r²SCAN+rVV10 gives monoclinic Cu2Se2SiTe2Zn (No. 5) (remark: with most of the surface rearranged) a share of the equilibrium shape on its main form of face of 36 %, a flatness of the equilibrium shape of 1.04 and an elongation of the equilibrium shape of 1.066. HSE06 with spin-orbit coupling where it matters, averaged at 300 K, over all directions gives rhombohedral AlAsSeZn (No. 160) a mean hole mass in HSE06 of 0.50 mₑ. r²SCAN gives monoclinic Si4Ta3Zr2 (No. 14) a volume of 16.5 Å³ per atom. r²SCAN predicts that hexagonal HfSe(10-10) surface (No. 187) has a surface energy of 1.57 J/m².